Computed values

Crystal & Space group & System & Method & Remark & Result \\
\hline
Hf2ZrCN2 & Imm2 & neutral N-on-C antisite defect (NC), vs. pure elements, 30 atoms/cell & GGA-PBE & - & formation energy -1.28 eV \\
Mg4Zn3O7 & C2/m & (001) surface, 13.4 Å film & revPBE & - & ionization potential 5.15 eV \\
SnPtSe4 & P2_1/m & 2D form, 1L & HSE06@PBE & - & electron affinity 4.22 eV \\
rock-salt TiN & - & Mn dopant on a Ti site (MnTi), 1/16 substitution & GGA-PBE & doubtful: it includes the strain energy of another functional's geometry & substitutional energy 3.22 eV \\
ordered W0.5Mo0.5Te2 & Cm & 2D form, number of layers: 2 & r2SCAN+D3(BJ) & - & energy of cleavage 0.44 J/m² \\
(100)-oriented TiMo3CN surface & Imm2 & 8.5 Å thin film & GGA-PBE & - & average nearest-neighbour interatomic distance 2.059 Å; film thickness t from the outermost nuclear positions 6.671 Å; shortest nearest-neighbor distance 1.989 Å \\
SnGe2N4 & P2_1/m & - & r2SCAN meta-GGA & doubtful & directionally averaged hole effective mass (harmonic mean) 5.250 m₀ \\
TaWB2 & R-3m & neutral W vacancy, 28-atom cell, from the pure elements & GGA-PBE & - & formation energy 4.29 eV \\